Simulation summary

According to r²SCAN, a neutral Ti-on-Te antisite in TiTe in P4/nmm (32-atom cell) has a N(E) within ~0.4 eV of EF of 0.699 states/eV per atom.

According to PBEsol+DMFT, a Mo_Sn center in fluorite-type Sn₂Pt (1 in 16) has a largest local d moment surviving at long times in the paramagnet of 1.033 μ_B and a largest instantaneous d-electron local moment of 2.128 μ_B.